Calculated properties

With TASK on r2SCAN geometries, we obtain for GaSb (F-43m) with Cd on 6.25% of the Ga sites (1.1×10²¹ cm⁻³) (periodic array of neutral dopants, at the undoped r2SCAN+rVV10 lattice, no spin-orbit coupling) (remark: the same calculation in HSE06 missed its lab check) a calculated change in Eg with doping (host-like valence edge to host-like conduction edge) of -0.027 eV.